{"compound": "PbO", "system": "2D form, at the lattice parameters of SnO", "method": "PW91", "E_vac − E_VBM [eV]": 4.76}
{"compound": "GaSe", "system": "sheet", "method": "HSEsol", "E_vac − E_VBM [eV]": 6.44}
{"compound": "GeBi₂Te₄", "system": "2D form, biaxial in-plane strain ε = +1.6%", "method": "HSE06@PBE", "remark": "doubtful", "E_vac − E_VBM [eV]": 5.53}
{"compound": "InS", "system": "2D form, at the lattice parameters of InSe", "method": "PBE+D2", "E_vac − E_VBM [eV]": 6.32}
{"compound": "Ga₄TeSeS₂", "system": "2D form", "method": "DFT-r2SCAN", "remark": "doubtful", "E_vac − E_VBM [eV]": 5.80}
{"compound": "ScGe2SbS5", "system": "sheet, +2% biaxial strain in its plane", "method": "RPBE", "remark": "doubtful", "E_vac − E_VBM [eV]": 6.44}
{"compound": "SnBiSbSe4", "system": "sheet", "method": "PBE+D3(BJ)", "remark": "doubtful", "E_vac − E_VBM [eV]": 5.45}
{"compound": "PbBi₂Te₄", "system": "2D form", "method": "DFT-r2SCAN", "E_vac − E_VBM [eV]": 5.65}